We ran r2SCAN+rVV10 on PdTl2As2Se5 (C2/c, no. 15) and found that its ΔH_f is -0.28 eV/atom.

We ran DFT (r2SCAN) on CuNiDySi2 (I-4m2, no. 119) (remark: 4f moments left out) and found that its net magnetization is 0.00 μB/atom.